Simulation summary

Calculations on 155Gd Mössbauer spectroscopy of CGdRh3 in Pm-3m with r2SCAN meta-GGA yield a Gd isomer shift relative to the SmPd3 source of 0.11 mm/s and a Gd quadrupole coupling constant of 0.00 mm/s.
With r2SCAN meta-GGA, we obtain for the 155Gd Mössbauer spectrum of GdMn3V4O12 in R-3 a Gd isomer shift relative to the SmPd3 source of 0.69 mm/s, a Gd quadrupole coupling constant of -0.97 mm/s, a gadolinium electric field gradient (V_zz) of -2.20 ×10²¹ V/m² and a gadolinium electric field gradient (EFG) asymmetry parameter of 0.00.
Calculations on 155Gd Mössbauer spectroscopy of CoGdSi3 in I4mm with r2SCAN meta-GGA yield a Gd isomer shift relative to the SmPd3 source of 0.60 mm/s, a Gd quadrupole coupling constant of 1.80 mm/s, a gadolinium electric field gradient (V_zz) of 4.09 ×10²¹ V/m² and a gadolinium electric field gradient (EFG) asymmetry parameter of 0.00.
Calculations on 155Gd Mössbauer spectroscopy of CsGdS4Si in P2_12_12_1 with r2SCAN+rVV10 yield a Gd isomer shift relative to the SmPd3 source of 0.56 mm/s, a Gd quadrupole coupling constant of -3.37 mm/s, a gadolinium electric field gradient (V_zz) of -7.65 ×10²¹ V/m² and a gadolinium electric field gradient (EFG) asymmetry parameter of 0.81.
With r2SCAN meta-GGA, we obtain for 155Gd Mössbauer spectroscopy of GdH8N4Na in C2/c a Gd isomer shift relative to the SmPd3 source of 0.40 mm/s, a Gd quadrupole coupling constant of -2.86 mm/s, a gadolinium electric field gradient (V_zz) of -6.49 ×10²¹ V/m² and a gadolinium electric field gradient (EFG) asymmetry parameter of 0.95.
Calculations on 155Gd Mössbauer spectroscopy of Al2CeGdO6 in Imm2 with r2SCAN meta-GGA yield a Gd isomer shift relative to the SmPd3 source of 0.60 mm/s, a Gd quadrupole coupling constant of -4.07 mm/s, a gadolinium electric field gradient (V_zz) of -9.24 ×10²¹ V/m² and a gadolinium electric field gradient (EFG) asymmetry parameter of 0.49.
Calculations on 155Gd Mössbauer spectroscopy of Cl6CrGd in C2 with r2SCAN+rVV10 yield a Gd isomer shift relative to the SmPd3 source of 0.51 mm/s, a Gd quadrupole coupling constant of 3.80 mm/s, a gadolinium electric field gradient (V_zz) of 8.64 ×10²¹ V/m² and a gadolinium electric field gradient (EFG) asymmetry parameter of 0.33.
Calculations on the 155Gd Mössbauer spectrum of GdGa6 in P4/nbm with r2SCAN meta-GGA yield a Gd isomer shift relative to the SmPd3 source of 0.65 mm/s, a Gd quadrupole coupling constant of -1.55 mm/s, a gadolinium electric field gradient (V_zz) of -3.52 ×10²¹ V/m² and a gadolinium electric field gradient (EFG) asymmetry parameter of 0.00.
Calculations on 155Gd Mössbauer spectroscopy of GdO9Ta3 in C2/m with r2SCAN meta-GGA yield a Gd isomer shift relative to the SmPd3 source of 0.61 mm/s, a Gd quadrupole coupling constant of 7.54 mm/s, a gadolinium electric field gradient (V_zz) of 17.1 ×10²¹ V/m² and a gadolinium electric field gradient (EFG) asymmetry parameter of 0.46.
Calculations on the 155Gd Mössbauer spectrum of Gd3NiGa5 in P-62m with r2SCAN meta-GGA yield a Gd isomer shift relative to the SmPd3 source of 0.40 mm/s, a Gd quadrupole coupling constant of -4.45 mm/s and a gadolinium electric field gradient (V_zz) of -10.1 ×10²¹ V/m².
Calculations on the 155Gd Mössbauer spectrum of GdCuOTe in P4/nmm with r2SCAN meta-GGA yield a Gd isomer shift relative to the SmPd3 source of 0.55 mm/s, a Gd quadrupole coupling constant of 7.20 mm/s, a gadolinium electric field gradient (V_zz) of 16.4 ×10²¹ V/m² and a gadolinium electric field gradient (EFG) asymmetry parameter of 0.00.
With r2SCAN meta-GGA, we obtain for 155Gd Mössbauer spectroscopy of CCoGd in P4_2/mmc a Gd isomer shift relative to the SmPd3 source of 0.38 mm/s, a Gd quadrupole coupling constant of -5.43 mm/s, a gadolinium electric field gradient (V_zz) of -12.3 ×10²¹ V/m² and a gadolinium electric field gradient (EFG) asymmetry parameter of 0.00.
Calculations on 155Gd Mössbauer spectroscopy of Gd3Pt5 in P-62m with r2SCAN meta-GGA yield a Gd isomer shift relative to the SmPd3 source of 0.23 mm/s, a Gd quadrupole coupling constant of -6.43 mm/s, a gadolinium electric field gradient (V_zz) of -14.6 ×10²¹ V/m² and a gadolinium electric field gradient (EFG) asymmetry parameter of 0.38.
With r2SCAN meta-GGA, we obtain for 155Gd Mössbauer spectroscopy of CuGdSi in P6_3/mmc a Gd isomer shift relative to the SmPd3 source of 0.48 mm/s, a Gd quadrupole coupling constant of -1.37 mm/s, a gadolinium electric field gradient (V_zz) of -3.12 ×10²¹ V/m² and a gadolinium electric field gradient (EFG) asymmetry parameter of 0.00.
Calculations on 155Gd Mössbauer spectroscopy of Cl4GdLi in I4_1/a with r2SCAN meta-GGA yield a Gd isomer shift relative to the SmPd3 source of 0.62 mm/s, a Gd quadrupole coupling constant of -0.25 mm/s, a gadolinium electric field gradient (V_zz) of -0.56 ×10²¹ V/m² and a gadolinium electric field gradient (EFG) asymmetry parameter of 0.00.
With r2SCAN meta-GGA, we obtain for 155Gd Mössbauer spectroscopy of GdMoO4 in I4_1/amd a Gd isomer shift relative to the SmPd3 source of 0.63 mm/s, a Gd quadrupole coupling constant of 6.01 mm/s, a gadolinium electric field gradient (V_zz) of 13.7 ×10²¹ V/m² and a gadolinium electric field gradient (EFG) asymmetry parameter of 0.00.
Calculations on the 155Gd Mössbauer spectrum of GdYb2VO6 in C2/m with r2SCAN meta-GGA yield a Gd isomer shift relative to the SmPd3 source of 0.41 mm/s, a Gd quadrupole coupling constant of -7.27 mm/s, a gadolinium electric field gradient (V_zz) of -16.5 ×10²¹ V/m² and a gadolinium electric field gradient (EFG) asymmetry parameter of 0.93.
Calculations on 155Gd Mössbauer spectroscopy of Ag3Br6Gd in C2 with r2SCAN+rVV10 yield a Gd isomer shift relative to the SmPd3 source of 0.52 mm/s, a Gd quadrupole coupling constant of 0.75 mm/s, a gadolinium electric field gradient (V_zz) of 1.70 ×10²¹ V/m² and a gadolinium electric field gradient (EFG) asymmetry parameter of 0.36.
With r2SCAN+rVV10, we obtain for 155Gd Mössbauer spectroscopy of ClGdH2 in R-3m a Gd isomer shift relative to the SmPd3 source of 0.56 mm/s, a Gd quadrupole coupling constant of 3.56 mm/s, a gadolinium electric field gradient (V_zz) of 8.10 ×10²¹ V/m² and a gadolinium electric field gradient (EFG) asymmetry parameter of 0.01.
With r2SCAN meta-GGA, we obtain for 155Gd Mössbauer spectroscopy of CrGd2MgO6 in P-1 a Gd isomer shift relative to the SmPd3 source of 0.56 mm/s, a Gd quadrupole coupling constant of -7.15 mm/s, a gadolinium electric field gradient (V_zz) of -16.3 ×10²¹ V/m² and a gadolinium electric field gradient (EFG) asymmetry parameter of 0.51.
With r2SCAN meta-GGA, we obtain for the 155Gd Mössbauer spectrum of Gd2MnCrO6 in P21/c a Gd isomer shift relative to the SmPd3 source of 0.55 mm/s, a Gd quadrupole coupling constant of -6.29 mm/s, a gadolinium electric field gradient (V_zz) of -14.3 ×10²¹ V/m² and a gadolinium electric field gradient (EFG) asymmetry parameter of 0.38.
Calculations on 155Gd Mössbauer spectroscopy of AgGdO2 in P6_3/mmc with r2SCAN meta-GGA yield a Gd isomer shift relative to the SmPd3 source of 0.53 mm/s, a Gd quadrupole coupling constant of 10.79 mm/s, a gadolinium electric field gradient (V_zz) of 24.5 ×10²¹ V/m² and a gadolinium electric field gradient (EFG) asymmetry parameter of 0.00.
Calculations on 155Gd Mössbauer spectroscopy of GdLu7O12 in I2_12_12_1 with r2SCAN meta-GGA yield a Gd isomer shift relative to the SmPd3 source of 0.46 mm/s, a Gd quadrupole coupling constant of -7.25 mm/s, a gadolinium electric field gradient (V_zz) of -16.5 ×10²¹ V/m² and a gadolinium electric field gradient (EFG) asymmetry parameter of 0.65.
Calculations on the 155Gd Mössbauer spectrum of GdRh4Cd in F-43m with r2SCAN meta-GGA yield a Gd isomer shift relative to the SmPd3 source of 0.33 mm/s and a Gd quadrupole coupling constant of 0.00 mm/s.